DFT results

In4Al4NAs7 in R3m was studied in GGA-PBEsol, where its formation energy per atom equals -0.25 eV/atom.
ordered LaAlSe0.5S1.5 in Cm was studied in PET-OMat-S+D3(BJ) (machine-learned potential), where its bulk elastic modulus equals 68 GPa.
Within r2SCAN+rVV10, pyrite-type MgSe2 in Pa-3 is found to have an energy difference ΔE with respect to the Pnnm phase of -44.11 meV atom⁻¹.
Ir2RhAl3 in Cmmm (-2% biaxial strain in the (001) plane) was studied in PBEsol+DMFT, where its largest persistent d-electron local moment in the paramagnet equals 0.037 Bohr magnetons, its largest equal-time local magnetic moment of any d shell equals 1.109 Bohr magnetons and its quasiparticle mass enhancement 1/Z equals 1.020.